When the (10-10) surface of SrNiCu2 (R-3m) (7.1 Å film) is calculated with SCAN+rVV10, the density of states within about 0.2 eV of the Fermi level is 0.530 states/eV per atom.
When a (001) slab of Mo$_2$VO$_6$ (P4$_2$/mnm, #136) (t$_{film}$ = 8.3 Å) is calculated with BEEF-vdW (remark: doubtful: the cell's symmetry or starting geometry may have kept it from a lower structure), the density of states within about 0.2 eV of the Fermi level is 0.489 states/eV per atom, the spin polarisation near the Fermi level is 41.31 % and the largest spin moment on one atom is 1.462 μB.
When a (010) slab of V$_2$FePt$_3$ (Cmmm, #65) (t$_{film}$ = 17.0 Å) is calculated with PBEsol (remark: not the ground state; doubtful), the density of states within about 0.2 eV of the Fermi level is 1.087 states/eV per atom, the spin polarisation near the Fermi level is -6.74 % and the largest spin moment on one atom is 2.368 μB.
We ran LDA on a (11$\bar{2}$0) slab of LaAu$_2$ZnAl$_2$ (P$\bar{3}$m1, #164) (t$_{film}$ = 8.8 Å) (remark: doubtful) and found that its density of states within about 0.2 eV of the Fermi level is 0.607 states/eV per atom.
We ran r2SCAN-L on ordered Mg$_{0.5}$Zn$_{0.5}$Sc (P4mm, #99) and found that its density of states within about 0.2 eV of the Fermi level is 1.071 states/eV per atom and its mean Fermi velocity is 2.912 10⁵ m/s.
We ran r2SCAN+D3(BJ)-ATM on the (110) surface of ScNbRuRh (F-43m) (11.2 Å film) and found that its density of states within about 0.2 eV of the Fermi level is 0.635 states/eV per atom.
We ran HSE06 on a (110) slab of Zr$_2$Pt$_3$Si$_4$ (Cmce, #64) (t$_{film}$ = 10.1 Å) and found that its density of states within about 0.2 eV of the Fermi level is 0.249 states/eV per atom.
We ran HSE12 on the (110) surface of WAgCu (I4mm) (13.5 Å film) and found that its density of states within about 0.2 eV of the Fermi level is 0.433 states/eV per atom.
When NbIr (P4/mmm) is calculated with WC, the density of states within about 0.2 eV of the Fermi level is 0.805 states/eV per atom and the mean Fermi velocity is 6.239 10⁵ m/s.
We ran vdW-DF-cx on a (110) slab of BaZn (Pm$\bar{3}$m, #221) (t$_{film}$ = 11.3 Å) and found that its density of states within about 0.2 eV of the Fermi level is 0.770 states/eV per atom.
We ran HSE06 on a (10$\bar{1}$1) slab of YNi$_6$Ge$_6$ (P6/mmm, #191) (t$_{film}$ = 3.8 Å) and found that its density of states within about 0.2 eV of the Fermi level is 0.476 states/eV per atom.
We ran r2SCAN on the (110) surface of WRh (P4/mmm) (5.8 Å film) and found that its density of states within about 0.2 eV of the Fermi level is 0.979 states/eV per atom.
We ran SCAN+rVV10 on a (100) slab of Ta$_3$Mo (Pmma, #51) (t$_{film}$ = 9.2 Å) and found that its density of states within about 0.2 eV of the Fermi level is 1.036 states/eV per atom.
We ran optB88-vdW on a (110) slab of Au$_3$In$_2$Bi$_2$ (C2/m, #12) (t$_{film}$ = 4.1 Å) and found that its density of states within about 0.2 eV of the Fermi level is 0.541 states/eV per atom.
When a (10$\bar{1}$0) slab of LaRuZn (P$\bar{6}$2m, #189) (t$_{film}$ = 6.0 Å) is calculated with HSE06, the density of states within about 0.2 eV of the Fermi level is 0.410 states/eV per atom.
When CaScSe$_2$ (R$\bar{3}$m, #166) is calculated with PBEsol, the density of states within about 0.2 eV of the Fermi level is 0.459 states/eV per atom and the mean Fermi velocity is 4.913 10⁵ m/s.